Computed values

crystal	case	method	result
transition state for gas-phase ligand exchange between VOCl3 and SiH2Cl2 to give VH(O)Cl2 and SiHCl3	singlet pathway	ωB97X-D3(BJ)	r(V–Cl) for the bond being broken 2.38 Å; Mayer bond order of the breaking V–Cl bond 0.63; r(Si–H) for the bond being broken 1.63 Å; Mayer bond order of the breaking Si–H bond 0.44; length of the forming V–H bond 1.71 Å; Mayer bond order (MBO) of the V–H bond being formed 0.47
gas-phase insertion TS for VCl4 + SiF2 → V(SiClF2)Cl3	doublet reaction channel	ωB97X-D3(BJ)	r(V–Cl) for the bond being broken 2.14 Å; Mayer bond order of the breaking V–Cl bond 1.11; length of the forming V–Si bond 3.52 Å; Mayer bond order (MBO) of the V–Si bond being formed 0.10; length of the forming Si–Cl bond 3.04 Å; Mayer bond order (MBO) of the Si–Cl bond being formed 0.11